| compound | system | theory | remark | pre-reactive complex energy relative to the separated reactants (free molecule and empty glass) [eV] |
|---|---|---|---|---|
| SiO$_{2}$ (amorphous, Si:OH = 6:1, model formula Si$_{36}$O$_{75}$H$_{6}$) | reaction Si-O + H2S → Si-SH + H-O of one molecule with one Si-O bond, one bond chosen as representative, 1.59 Å long, coordination 4 O at the attacked Si and 2 Si at the leaving O, angle at that O 172° | PBE0-D3(BJ) on r2SCAN+rVV10 geometries | not checked against measurements; the glass is a bond-switching model | 0.26 |
| GeO$_{2}$ glass | reaction Ge-O + NH3 → Ge-NH2 + H-O of one molecule with one Ge-O bond, breaking one 1.75 Å bond, chosen for its low saddle-point energy, between an attacked Ge with 4 O ligands and a leaving O linking 2 Ge at an angle of 160° | r2SCAN on r2SCAN+rVV10 geometries | not checked against measurements; a learned potential made the glass | -0.97 |
| amorphous Si4O5N2 | reaction Si-N + HBr → Si-Br + H-N of one molecule with one Si-N bond, at one 1.73 Å bond picked as typical, with the attacked Si bonded to 3 O and 1 N, and the leaving N to 3 Si at angles of 111° and 117° to the bond | PBE0-D3(BJ) on r2SCAN+rVV10 geometries | not checked against measurements; a learned potential made the glass | -0.46 |
| InGaZnO$_{4}$ glass | reaction Zn-O + H2 → Zn-H + H-O of one molecule with one Zn-O bond, at one 1.99 Å bond picked for a low product, with the attacked Zn bonded to 4 O, and the leaving O to 1 Ga, 1 Zn and 1 In at angles of 100° and 116° to the bond | PBE0-D3(BJ) on r2SCAN+rVV10 geometries | not checked against measurements; a learned potential made the glass; other bonds change too; the search is unsure in glasses with a metal; includes a lasting rearrangement of the glass | 0.81 |